We ran r2SCAN on r2SCAN+rVV10 geometries on the adsorbed product of the step Cr(CO)6 → Cr(CO)5* + CO on hydroxylated α-Al2O3(0001), with 15.3 bridging OH per nm² (coverage 0.73 per nm²) (remark: the product may have lower forms) and found that its change in the vacuum energy level from the adsorbate-free to the adsorbate-covered surface is 1.10 eV. When H_i near the SiO2/4H-SiC(1-100) interface (5.6 Å into the 4H-SiC from interface 2, bonded to 1 C at charge +1, bonded to 4 Si at charge -1) is calculated with HSE06 (remark: one site in one model; this method missed its lab check), the (+1/-1) charge transition level above the VBM of 4H-SiC is 1.77 eV, the +1/-1 ionization level below the CBM of 4H-SiC is 1.37 eV, the defect level (+1/-1) above E_V of a-SiO2 is 4.26 eV and the conduction band minimum of amorphous SiO2 minus the (+1/-1) charge transition level is 3.22 eV. When inward migration of atomic nitrogen at the (10-10) surface of ruthenium (θ_N = 10.1 nm⁻² (7 atoms/cell), least-bound atom, IS: lowest subsurface minimum at depth ≤ 2.15 Å, FS: lowest minimum at depth 2.15–4.3 Å, rest of the adlayer still adsorbed) is calculated with r2SCAN+rVV10 on rescaled rev-vdW-DF2 geometries (remark: not checked against measurements; metastable, as a structure with another adatom moved lies lower; the saddle leads to a state with another adatom moved; not the effective barrier, as the route passes a lower minimum that would trap the atom), the energy of the saddle point relative to the starting site, without zero-point energy is 2.18 eV. When nitrogen substituting for oxygen together with added hydrogen near the amorphous HfO2/amorphous In2O3 interface (a-In2O3 side of interface 1, d = 2.3 Å) is calculated with HSE06 (remark: one site in one model; the passivant doesn't stay bonded at the defect; this method missed its lab check), the A_iso(17O) of the atom with the highest spin population, q = +4 is -37.6 MHz. We ran HISS on interstitial oxygen near the interfaces of SiO2 with the two polar faces of Al0.25Ga0.75N (0.4 Å into the amorphous SiO2 from interface 2, the N face, (000-1), of Al0.25Ga0.75N against SiO2, bonded to 1 N + 1 Si at charge +1, bonded to 1 Al + 1 Ga + 1 Si at charge -2) (remark: one site in one model; not converged with the cell's size; the same calculation in HSE06 missed its lab check) and found that its effective correlation energy U_eff at charge state -1 is -1.07 eV. When interstitial N at the coincidence interface of B20 CoSi(001) with bcc Ta(110) (one solute atom per 1.15 nm², matched at 6:15 surface cells, rotated by 1°, Ta strained by 2.7% and -3.2%) is calculated with PBEsol (remark: the same calculation in r2SCAN missed its lab check; an idealized interface, with no sites tried inside the Ta; the interface was relaxed in a higher electronic state; the conductor would break within itself first), the ΔW_sep per solute atom (Rice-Wang), solute on the Ta fracture surface, negative for embrittlement is -0.75 eV. When thermal ALD of platinum on the (111) surface of Pt from trimethyl(cyclopentadienyl)platinum(IV) and then N2O (doses: 10 Pa for 2 s then 100 Pa for 10 s, with 5 s purges) is calculated with a mean-field microkinetic model on rev-vdW-DF2 (worse than guessing on published processes) (remark: this model missed its lab check; the precursor already loosens a ligand as it lands; the model has no sink for the precursor's carbon, so any that stays limits growth; self-limited growth), the net Pt growth per cycle at 400 °C is 2.1 atoms/nm². When an iridium-for-indium substitution in indium gallium zinc oxide (ZnInGaO4) (R3m, rhombohedral) (ordered approximant, zero net defect charge) is calculated with PBEsol (partly with r2SCAN force constants) + T-matrix (remark: not checked against measurements; the real, disordered material conducts heat much less well), the lowest resonant phonon-scattering frequency, sharp or broad, from the scattering phase shifts is 3.6 THz. When a Ga atom (bonded to 4 O; 3.16 Å from the defect) at an O vacancy holding one H (charge +1; as H on metal; the missing O was bonded to 2 Ga and 1 Zn; nearest metals Ga at 1.6 Å, Zn at 2.3 Å, Ga at 2.8 Å, Ga at 2.8 Å and Ga at 3.2 Å) in a-Ga-Zn-O (cation ratio Ga:Zn = 5:1) is calculated with r2SCAN (remark: not checked against measurements; a learned potential made the glass; without the cell's charged background, about 0.2 eV higher per unit of positive charge; with the core hole its sign may differ), the Ga 1s XPS binding energy shift (initial-state approximation) referenced to the mean of all Ga sites in the defect-free film is 0.10 eV and the initial-state chemical shift of the Ga 1s XPS binding energy from the same atom's defect-free value is -0.01 eV. When an F atom (bonded to Ga) of intact adsorbed GaF3 on bare Cu(111) (coverage 1.14 per nm²) is calculated with r2SCAN+rVV10, the bond length d(F-Ga) is 1.74 Å and the height above the topmost non-hydrogen atom of the adsorbate-free surface is 3.6 Å. We ran binary-encounter-Bethe (BEB) theory on G0W0 levels//ωB97X-D3(BJ) on gaseous RhF6 (name: rhodium hexafluoride) (remark: not checked against measurements) and found that its total electron-impact ionization cross section at 200 eV is 10.8 Å², its total electron-impact ionization cross section at 500 eV is 7.24 Å² and its total electron-impact ionization cross section at 1000 eV is 4.65 Å². We ran r2SCAN+rVV10 on a freestanding (001)-oriented tetragonal HfO2 (P42/nmc) thin film with a thickness of 2 cation layers (indices for (a, b, c) = (3.6, 3.6, 5.2) Å, 2 H2O(ads) per 25 Å² on each side) (remark: not checked against measurements; it may have no barrier to the lower form; sensitive to the arrangement of H; only metastable) and found that its cation Bader charge averaged over cation layer 1 (layer 1 at the face with the higher vacuum level) is 2.69 e and its cation Bader charge averaged over cation layer 2 (layer 1 at the face with the higher vacuum level) is 2.66 e. When the gas-phase oxidative addition RuCl4 + HCl → RuHCl5 is calculated with ωB97X-D3(BJ) (remark: spin-contaminated; a species has a lower, rearranged form), the interatomic distance of the former Cl–H bond in the product is 2.73 Å, the Mayer bond order of the broken Cl-H bond in the product is 0.03, the product Ru-Cl bond length (bond formed by the reaction) is 2.19 Å, the Mayer bond order (MBO) of the newly formed Ru–Cl bond in the product is 1.11, the product Ru-H bond length (bond formed by the reaction) is 1.56 Å and the Mayer bond order (MBO) of the newly formed Ru–H bond in the product is 0.87. When the aqueous reaction with reactants SiF3(CH2F) and H2O and products CH3F and SiF3(OH) (1 mol dm⁻³ in pure water, undissociated forms, no explicit solvent) is calculated with ωB97M-V/SMD//B3LYP-D4 (remark: checked against only a few measurements), the Gibbs free energy of reaction at 25 °C is -121.6 kJ/mol and the change in electronic energy on reaction is -111.0 kJ/mol. When outward diffusive transport of hydrogen at the stepped (211)-oriented Rh surface (weakest-bound of 7 H adatoms per supercell (9.9 atoms/nm²), from its preferred site 2.15 to 4.3 Å below the surface to its preferred subsurface site in the top 2.15 Å, others still adsorbed) is calculated with r2SCAN+rVV10 on rescaled rev-vdW-DF2 geometries (remark: not checked against measurements; the slab may have a lower magnetic state), the overall activation energy (no ZPE) is 0.36 eV. When a Cl atom (bonded to 3 W of the surface; one of 3 alike) of reacted PCl3 (split into P (on W) and 3 × Cl (on W)) on bare (110)-oriented tungsten surface (areal coverage of 0.88 per square nanometer) is calculated with r2SCAN ΔSCF on r2SCAN+rVV10 geometries (remark: its lab check passed, but had no case like this; other products may be lower), the Cl 2p3/2 core-level binding energy relative to E_F (calibrated against one experimental peak) is 199.56 eV. We ran r2SCAN on r2SCAN+rVV10 geometries on a surface Zn atom (bonded to 4 O; 1.3 Å below the adsorbate-free surface's top heavy atom; one of 2 alike) beside intact adsorbed N2H4 on hydroxylated wurtzite ZnO(0001) surface with 5.6 OH per nm² in bridge sites (areal coverage of 0.92 per square nanometer) (remark: the slab has an unscreened polarization field; a bond of the surface opens) and found that its ground-state q_Bader(Zn) is 1.30 e, its Bader charge on Zn in the core-hole state, including the charge of the hole is 1.87 e and its spread of initial-state Zn 2p3/2 binding-energy shifts over like sites (maximum minus minimum) is 0.06 eV. When the etch step (*O)SiF3 + ClF3(g) → *OClF2 + SiF4(g) (ClF3 breaking the last Si-O back bond; once the site has reacted with 2 HF) on OH-terminated SiO2(101) (α-cristobalite, single silanols, 4.9 OH nm⁻²) (1.63 nm² supercell) is calculated with rev-vdW-DF2//r2SCAN+rVV10 (remark: not checked against measurements; a better way to the gas may need less), the E_des of the gaseous product is 0.22 eV. When Ga–N bond cleavage in GaCl2(H2O)-NHGa(OH)2(H2O) (a cluster model of GaN) by HF in aqueous solution (3 additional explicit water molecules, 1 M etchant, pathway in which the metal first binds the incoming group) is calculated with ωB97M-V/SMD//B3LYP-D4 (remark: this method missed its lab check; includes the metal's uptake of water; the metal may hold too few waters; forms with a further bridge, which can be much lower, were left out), the relative electronic energy of the pre-reactive complex (separated reactants set to zero) is -64.1 kJ/mol, the electronic energy of the first transition state (Ga-F bond formation) relative to the separated reactants is -63.0 kJ/mol, the electronic energy of the intermediate (bond intact, new non-water ligand on the metal) relative to separated reactants is -80.5 kJ/mol, the electronic energy of the gallium–nitrogen bond cleavage transition state (TS2) referenced to the infinitely separated reactants is -23.4 kJ/mol and the electronic energy of the post-reaction complex with respect to the separated reactants is -97.6 kJ/mol. We ran r2SCAN+rVV10 on the reaction Si-CH3 + CH3OH → Si-OCH3 + CH4 of one molecule with one Si-CH3 bond in organosilicate glass (SiCOH) with CH3/Si = 1 (Si22C22O33H66 model) (for one 1.85 Å Si–C bond selected for low product energy, attacked Si coordinated by 3 O and 1 C, leaving C by 3 H and 1 Si, at 111°, 111° and 112° to the breaking bond) (remark: barely checked against measurements; the glass is a bond-switching model; probably about 0.2 eV too low, to judge by coupled cluster on molecules) and found that its transition-state energy relative to the gas-phase molecule and pristine glass is 1.57 eV and its activation energy relative to the molecule's lowest-energy state next to the bond is 1.62 eV. When Si-H oxidation of SiH2(OH)-H by HO2⁻(aq) (stepwise oxidative pathway, 1 M etchant, 3 added explicit waters) is calculated with ωB97M-V/SMD//B3LYP-D4 (remark: this method missed its lab check; the change with temperature is unreliable), the Gibbs free energy barrier at 80 °C (largest rise from the reactants or any preceding minimum) is 64.8 kJ/mol and the base-10 logarithm of the per-bond Eyring rate in s⁻¹ at 80 °C and an etchant concentration of 1 mol L⁻¹ is 3.3. When an O atom (bonded to 4 Zn; 3.56 Å from the defect) at an O vacancy (charge 0; the missing O was bonded to 1 In and 3 Zn; nearest metals Zn at 1.5 Å, Zn at 2.0 Å, Zn at 2.4 Å, In at 2.5 Å and Zn at 3.1 Å) in a-In-Zn-O (cation ratio In:Zn = 1:5) is calculated with HSE06 on r2SCAN geometries (remark: such values missed their lab check; a learned potential made the glass), the electric quadrupole coupling constant C_Q of the O-17 nucleus is -1.68 MHz. When C_O point defect close to the interface of amorphous HfO2 on amorphous InGaZnO4 (a-InGaZnO4 side of interface 1, d = 3.1 Å) is calculated with HISS (remark: one site in one model; one charge is only metastable; the glass itself may hold the carrier; includes a wider rearrangement of the stack; the same calculation in HSE06 missed its lab check), the defect level (0/-1) above E_V of a-InGaZnO4 is 4.05 eV. We ran RPBE-D3//r2SCAN+rVV10 on adsorbed SiHCl3 on clean AlN(10-10) (coverage 1.08 per nm², reacted: split into SiHCl2 (on Al and N) and Cl (on Al), 1 Si-Cl bond opened) (remark: not checked against measurements; other products may be lower) and found that its reactive chemisorption energy, gas-phase reference (negative = exothermic) is -3.48 eV.